First-principles data

At the r²SCAN level, KInS2 [R-3m] shows a ΔE_f of -1.1 eV atom⁻¹.

According to r²SCAN, RaBaS2 [R-3m] has a ΔE_f of -2.3 eV atom⁻¹.

According to r²SCAN, SrCaSi4 [P-3m1] has a ΔE_f of -0.4 eV atom⁻¹.

According to r²SCAN, TaOsSb [Pnma] has a ΔE_f of 0.2 eV atom⁻¹.

According to r²SCAN, Mg2AsI [R-3m] has a ΔE_f of -0.9 eV atom⁻¹.

According to r²SCAN, LaB2N3 [Cmc21] has a ΔE_f of -1.5 eV atom⁻¹.

At the r²SCAN level, UWB4 [Cmmm] shows a ΔE_f of -0.5 eV atom⁻¹.

At the r²SCAN level, SrPtS [Cmc21] shows a ΔE_f of -1.4 eV atom⁻¹.